DFT results

We ran r2SCAN on 30° Shockley partials in ZnTe (No. 216) (Burgers vector 1/6⟨112⟩, line along ⟨110⟩, glide plane (111), core structure: glide set, unreconstructed, dipole array with cores 20 Å apart) (remark: not checked against measurements) and found that its dislocation core energy per unit length (core radius r$_c$ = b), average of the Te and Zn cores is 0.124 eV/Å, its average line energy of the Te- and Zn-terminated dislocation cores, sum of core, elastic strain and fault terms is 0.286 eV/Å, its prelogarithmic energy factor is 0.082 eV/Å and its volume change per unit dislocation length, Te/Zn core average is 1.9 Å³/Å.